We ran DFT (r2SCAN) on a Zn atom (bonded to 4 O; 3.44 Å from the defect) at interstitial H (charge +1; as a hydroxyl; nearest metals Ga at 2.4 Å, Zn at 2.5 Å, Zn at 2.6 Å, Zn at 2.8 Å and Ga at 2.9 Å) in non-crystalline Ga-Zn oxide of metal composition Ga:Zn = 1:2 (remark: such values missed their lab check; a learned potential made the glass; includes a lasting rearrangement of the glass) and found that its ⁶⁷Zn quadrupolar coupling constant C_Q is 45.4 MHz and its electric-field-gradient (EFG) asymmetry η is 0.45.

We ran DFT (r2SCAN) on a Zn atom (bonded to 4 O; 2.71 Å from the defect) at an O vacancy with one H 2.6 Å away (charge +1; as H on metal; the missing O was bonded to 1 In and 3 Zn; the metals nearest to the vacant site are Zn at 2.4 Å, Zn at 2.6 Å, Zn at 2.7 Å, In at 2.9 Å and Zn at 3.1 Å) in non-crystalline In-Zn oxide of metal composition In:Zn = 1:5 (remark: such values missed their lab check; a learned potential made the glass; includes a lasting rearrangement of the glass) and found that its ⁶⁷Zn quadrupolar coupling constant C_Q is -33.8 MHz and its electric-field-gradient (EFG) asymmetry η is 0.77.

When a Zn atom (bonded to 4 O; 3.13 Å from the defect) at an O vacancy holding one H (charge -1; as H on metal; the missing O was bonded to 1 In, 1 Ga and 1 Zn; nearest metals Zn at 1.7 Å, Ga at 1.7 Å, In at 2.3 Å, In at 2.8 Å and Zn at 3.2 Å) in amorphous In-Ga-Zn oxide (In:Ga:Zn = 2:1:3) is calculated with HSE06 on r2SCAN geometries (remark: such values missed their lab check; a learned potential made the glass; it may ionize in a larger cell; metals trap two of the electrons, and in HSE06 such forms are almost never as stable as charge +1), the ⁶⁷Zn quadrupolar coupling constant C_Q is 28.8 MHz.

We ran DFT (r2SCAN) on a Zn atom (bonded to 4 O at 1.90 to 1.97 Å) in non-crystalline Ga-Zn oxide of metal composition Ga:Zn = 2:1 (defect-free, quenched sample 8) (remark: such values missed their lab check; a learned potential made the glass) and found that its ⁶⁷Zn quadrupolar coupling constant C_Q is 19.0 MHz and its electric-field-gradient (EFG) asymmetry η is 0.18.

When a Zn atom (bonded to 4 O; 3.37 Å from the defect) at an O vacancy holding one H (charge +1; as H on metal; the missing O was bonded to 1 Ga and 2 Zn; nearest metals Zn at 1.8 Å, Ga at 1.8 Å, Ga at 2.8 Å, Zn at 2.9 Å and Zn at 3.4 Å) in a-InGaZnO (In:Ga:Zn = 1:3:6) is calculated with LAK on r2SCAN geometries (remark: such values missed their lab check; a learned potential made the glass; the sign means little, as η is near 1), the ⁶⁷Zn quadrupolar coupling constant C_Q is 15.3 MHz.

We ran LAK on r2SCAN geometries on a Zn atom (bonded to 4 O; 3.33 Å from the defect) at an O vacancy holding one H (charge -1; as H on metal; the missing O was bonded to 1 Ga and 3 Zn; nearest metals Zn at 1.7 Å, Ga at 1.7 Å, Zn at 1.8 Å, Zn at 2.1 Å and Zn at 3.7 Å) in amorphous Ga-Zn oxide (Ga:Zn = 1:1) (remark: such values missed their lab check; a learned potential made the glass; it may ionize in a larger cell; metals trap two of the electrons) and found that its ⁶⁷Zn quadrupolar coupling constant C_Q is -21.1 MHz.

When a Zn atom (bonded to 3 O; to 4 O without the defect; 2.83 Å from the defect) at an O vacancy holding one H (charge +1; as H on metal; the missing O was bonded to 1 Ga and 3 Zn; nearest metals Ga at 1.8 Å, Zn at 2.1 Å, Zn at 2.6 Å, Zn at 2.8 Å and Ga at 3.2 Å) in non-crystalline Ga-Zn oxide of metal composition Ga:Zn = 1:5 is calculated with LAK on r2SCAN geometries (remark: such values missed their lab check; a learned potential made the glass), the ⁶⁷Zn quadrupolar coupling constant C_Q is 60.0 MHz.

We ran DFT (r2SCAN) on a Zn atom (bonded to 4 O; 3.99 Å from the defect) at an O vacancy holding one H (charge +1; as H on metal; the missing O was bonded to 2 In and 1 Zn; nearest metals Zn at 1.8 Å, In at 2.0 Å, In at 2.3 Å, In at 3.2 Å and Zn at 3.5 Å) in non-crystalline In-Zn oxide of metal composition In:Zn = 1:2 (remark: such values missed their lab check; a learned potential made the glass) and found that its ⁶⁷Zn quadrupolar coupling constant C_Q is -22.9 MHz and its electric-field-gradient (EFG) asymmetry η is 0.86.